Simulation summary

We ran RPBE on rescaled r²SCAN geometries on interstitial F (F_i) diffusion in copper (Fm-3m) (remark: not checked against measurements) and found that its Em (3D diffusion, without ZPE) is 0.16 eV and its migration energy Em for three-dimensional diffusion including r2SCAN ZPE is 0.14 eV.